Calculated properties

r²SCAN+rVV10 predicts that an F atom (bonded to C; one of 3 alike) of intact adsorbed CF3COOH on bare Mo(110) (coverage 0.89 per nm²) has a bond distance R(F–C) of 1.34 Å and a z − z(top heavy atom of the adsorbate-free surface) of 3.6 Å.

r²SCAN+rVV10 gives an F atom (bonded to C, and to Al of the surface) of intact adsorbed CF3COOH on pristine α-Al₂O₃(0001) (coverage = 0.73/nm2) (remark: at best metastable, as a reacted form is lower; a bond of the surface opens) a bond distance R(F–C) of 1.49 Å, an adsorbate–substrate bond distance d(F–Al) of 1.90 Å and a z − z(top heavy atom of the adsorbate-free surface) of 2.1 Å.

r²SCAN+rVV10 predicts that an F atom (bonded to C; one of 8 alike) of gaseous octafluorocyclobutane (C4F8) (free molecule) has a bond distance R(F–C) of 1.34 Å.

r²SCAN+rVV10 gives an F atom (bonded to C) of intact adsorbed CF on clean Rh(111) (coverage = 1.01/nm2) a bond distance R(F–C) of 1.32 Å and a z − z(top heavy atom of the adsorbate-free surface) of 2.6 Å.

PBEsol at r²SCAN's lattice predicts that carbon incorporated on the oxygen sublattice next to interstitial fluorine in alpha-quartz silicon(IV) oxide (q = +1, point group C1) has a length of the defect's F-C bond of 1.283 Å.

r²SCAN+rVV10 predicts that an F atom (in C2F3O2; bonded to C; one of 3 alike) of reacted CF3COOH (split into C2F3O2 (on Ti) and H (on N)) on pristine TiN (100) facet (coverage = 0.86/nm2) (remark: other products may be lower) has a bond distance R(F–C) of 1.33 Å and a z − z(top heavy atom of the adsorbate-free surface) of 4.7 Å.

r²SCAN+rVV10 gives an F atom (bonded to C; one of 3 alike) of intact adsorbed CF3COOH on bare RuAl(110) (coverage 1.00 per nm²) a bond distance R(F–C) of 1.34 Å and a z − z(top heavy atom of the adsorbate-free surface) of 3.4 Å.

r²SCAN+rVV10 gives an F atom (bonded to C; one of 3 alike) of intact adsorbed CF3COOH on bare CoSi2(111), ending in a Si-Co-Si trilayer (coverage 0.91 per nm²) (remark: at best metastable, as a reacted form is lower) a bond distance R(F–C) of 1.33 Å and a z − z(top heavy atom of the adsorbate-free surface) of 3.1 Å.